Simulation summary

| formula | symmetry | system | theory | remark | result |
|---|---|---|---|---|---|
| Ca2PdAl3 | R-3m, no. 166 | indium on the aluminum site (In_Al), substituted fraction x = 1/12 | DFT-LDA | - | near-Fermi-level density of states (DOS, window half-width ≈ 0.4 eV) 0.493 states/eV per atom |
| K2TeBr4I2 | C2/m, no. 12 | neutral potassium vacancy defect (v_K), 36-atom host supercell, chemical potentials taken from the elemental phases | SOGGA | doubtful: it includes the strain energy of another functional's geometry | formation energy 4.1 eV |
| BiAlO3 | - | (100)-oriented film, film thickness ~8 Å, plane indexed on the ordered lattice, Sc replacing the outermost Bi atoms | DFT (PBEsol) | - | average nearest-neighbor distance ⟨dNN⟩ 1.948 Å; geometric thickness (center to center of the outermost atoms) 7.151 Å; first-neighbor distance from a substitutional site to the film's host atoms 2.040 Å |
| Cs3RbSe12 | P1 | - | DFT (PBEsol) | - | average volume per atom 33 Å^3/atom |
| YGa6 | P4/nbm, no. 125 | (101) surface, t_film = 11.6 Å | DFT (PBEsol) | - | theoretical energy band gap 0.0 eV |
| Zr3TiSeTe7 | P3m1, no. 156 | neutral titanium-on-tellurium antisite (Ti_Te) (site 2 of 7), 36-atom host supercell, chemical potentials taken from the elemental phases | r2SCAN+SOC | doubtful: it includes the strain energy of another functional's geometry | formation energy 3.7 eV |
| Ba5V5O14 | P-3m1, no. 164 | titanium on the vanadium site (Ti_V) (site 2 of 3), substituted fraction x = 1/5 | AM05 | doubtful: it includes the strain energy of another functional's geometry | substitutional energy -1.6 eV |
| Hf2TaC2N | P3m1, no. 156 | (11-20) surface, t_film = 9.6 Å | r2SCAN+SOC | - | near-Fermi-level density of states (DOS, window half-width ≈ 0.2 eV) 0.324 states/eV per atom |
| YAlSi | I4_1md, no. 109 | (110) surface, t_film = 7.2 Å | r2SCAN+SOC | - | near-Fermi-level density of states (DOS, window half-width ≈ 0.2 eV) 0.427 states/eV per atom |
| BaAu2SiSe4 | I222, no. 23 | antimony on the silicon site (Sb_Si), substituted fraction x = 1/4 | DFT (PBEsol) | - | theoretical widest gap in the density of states around EF 0.586 eV; theoretical gap between the highest occupied and lowest unoccupied levels 0.000 eV |
| TaMo2 | Fd-3m | - | OFR2 | - | near-Fermi-level density of states (DOS, window half-width ≈ 0.4 eV) 0.957 states/eV per atom |
| Ge5Si2 | R3m, no. 160 | neutral germanium vacancy defect (v_Ge) (site 1 of 10), Si-rich environment, 42 atoms per supercell | DFT (r2SCAN) | doubtful | formation energy 2.8 eV |